Computed values

HSE06 hybrid DFT run on wurtzite GaN with Be on 25% of the cation sites and Si on 25% of the cation sites, stress-free, one quasi-random Ga24Be12Si12N48 cell (remark: the same calculation in r2SCAN+rVV10 missed its lab check) finished: optical permittivity perpendicular to c = 4.72, optical permittivity along c = 4.85
HSE06 hybrid DFT run on wurtzite AlN with Mg on 12.5% of the cation sites and Ti on 12.5% of the cation sites, stress-free, one quasi-random Al36Mg6Ti6N48 cell (remark: the same calculation in r2SCAN+rVV10 missed its lab check) finished: optical permittivity perpendicular to c = 4.58, optical permittivity along c = 4.86
r²SCAN+rVV10 run on wurtzite Al0.67Sc0.33N doped with 8.33% Ga on the cation sites, (0001) film, -1% epitaxial strain, one Al28Sc16Ga4N48 SQS supercell (remark: this method missed its lab check) finished: optical permittivity perpendicular to c = 5.05, optical permittivity along c = 5.27
r2SCAN meta-GGA run on wurtzite AlN co-doped with Mg (12.5% of cation sites) and W (4.17% of cation sites), zero stress, one Al40Mg6W2N48 special quasirandom structure (SQS) (remark: the same calculation in r2SCAN+rVV10 missed its lab check) finished: optical permittivity perpendicular to c = 4.50, optical permittivity along c = 4.86
r2SCAN meta-GGA run on wurtzite-structure AlN with 18.8% cation-site occupancy by germanium and 6.25% charge-compensating metal-site vacancies, zero stress, one Al36Ge9N48 special quasirandom structure (SQS) (remark: the same calculation in r2SCAN+rVV10 missed its lab check) finished: optical permittivity perpendicular to c = 4.39, optical permittivity along c = 4.55
r2SCAN meta-GGA run on wurtzite GaN co-doped with Zn (16.7% of cation sites) and Si (16.7% of cation sites), (0001) film, 0% epitaxial strain, one Ga32Zn8Si8N48 SQS supercell (remark: the same calculation in r2SCAN+rVV10 missed its lab check) finished: optical permittivity perpendicular to c = 5.29, optical permittivity along c = 5.46
r2SCAN meta-GGA run on wurtzite GaN co-doped with Ca (16.7% of cation sites) and Hf (16.7% of cation sites), (0001) film, -2% epitaxial strain, one Ga32Ca8Hf8N48 SQS supercell (remark: the same calculation in r2SCAN+rVV10 missed its lab check) finished: optical permittivity perpendicular to c = 5.71, optical permittivity along c = 5.89
HSE06 hybrid DFT run on wurtzite GaN with Ca on 4.17% of the cation sites and Ti on 4.17% of the cation sites, stress-free, one quasi-random Ga44Ca2Ti2N48 cell (remark: the same calculation in r2SCAN+rVV10 missed its lab check) finished: optical permittivity perpendicular to c = 5.21, optical permittivity along c = 5.37